I41/a BaWO4(001) on Cmc21 BaZnF4(010)
functional: r²SCAN+rVV10
W_sep: 0.513 J/m^2
shortest nearest-neighbour distance across the interface: 2.60 Å
potential step due to the interface dipole: 0.269 eV

RuO2(101) [P42/mnm]/Nb2Se(001) [C2/m] junction
functional: r²SCAN+rVV10
W_sep: 2.04 J/m^2
shortest nearest-neighbour distance across the interface: 1.94 Å
contact potential difference: 1.76 eV

V2MoO8(010) [Cmm2] on top of AlP(110) [F-43m]
functional: r²SCAN+rVV10 with HSE06 band edges
barrier height for holes going from V2MoO8 to AlP: -0.609 eV
barrier height for electrons going from AlP to V2MoO8: -0.927 eV

YPt2(110) [Fd-3m]/K3Sb(0001) [P63/mmc] junction, coincidence cell 2
functional: r²SCAN+rVV10
shortest nearest-neighbour distance across the interface: 2.62 Å
potential step due to the interface dipole: 3.25 eV